r²SCAN+rVV10 gives H-capped Si₀.₅Ge₀.₅(100)-(2×1) (one H per dimer atom) after uptake of 1.6 HCl per nm² (surface area of 1.23 nm² per cell) (remark: a rebuilt layer, which a real surface needn't reach; from a provisional projection; one random arrangement of the alloy) a mean ICOHP of the intact back bonds to Ge, Si before the modification (surface Si bonded to 1 Cl of the added atoms) of -5.31 eV and a mean ICOHP of the intact back bonds to Ge, Si after the modification (surface Si bonded to 1 Cl of the added atoms) of -5.29 eV.